Calculated properties

Compound	Functional	Remark	Net Bader charge on the adsorbate [e]	Work function change on adsorption (one adsorbate per 1.02 nm²) [eV]	Highest harmonic wavenumber of the adsorbate [cm-1]
ZnCl adsorbed on the Ru(0001) surface	rev-vdW-DF2	some starts fell apart, so it may be short-lived	0.01	0.82	401